Simulation summary

Formula & Symmetry & Case & Theory & Remark & Surface energy [J/m²] \\
\hline
NH4Ga3F9 & P63mc & (10-12) surface & PBEsol & perhaps lowered by a distortion & 0.02 \\
(1 0 1) orthorhombic CsDy$_{3}$Se$_{5}$ surface & Pnma, No. 62 & - & r²SCAN+rVV10 & - & 0.49 \\
Pt2B & Pnnm & (111) surface & r2SCAN & - & 1.65 \\
(0 0 1) tetragonal Ba$_{2}$Sr$_{4}$PbFe$_{4}$O$_{10}$Cl$_{6}$ surface & P4/mmm, No. 123 & - & r²SCAN+U & - & 0.03 \\
(21$\bar{3}$1) hexagonal Sc$_{3}$Si$_{5}$ surface & P$\bar{6}$2m, No. 189 & - & r2SCAN & - & 1.16 \\
ZnIn2HfN4 & Pmn21 & (010) surface & r²SCAN+rVV10 & - & 1.70 \\
(0 1 0) orthorhombic Cd$_{2}$InAsS$_{2}$ surface & Cmc2$_{1}$, No. 36 & - & r²SCAN+rVV10 & - & 0.55 \\
(1 1 $\bar{1}$) monoclinic LaS$_{2}$ surface & - & - & r²SCAN+rVV10 & - & 0.76 \\